First-principles data

formula & system & method & remark & result \\
\hline
Cl-covered Si(001)-2×1, strained by −3.0% in its plane & reaction SiH4(g) + Cl* → H* + SiH3Cl(g) (exchange with a surface group; the two bonds swap partners) at a surface Si atom, 2.22 nm² cell & r²SCAN+rVV10 & not checked against measurements & activation energy from the adsorbed state 1.65 eV; transition state energy with respect to the isolated reactants 1.54 eV; reverse barrier from the adsorbed products 1.27 eV \\
the asymmetric 48.6° grain boundary (2 -5 0)/(-14 -1 8) (Σ87) in CsCl-type NiAl & - & r2SCAN & - & excess volume per area, ΔV/A 0.38 Å; shortest aluminum-aluminum distance 2.49 Å; closest Al-Ni approach 2.24 Å; shortest nickel-nickel distance 2.34 Å \\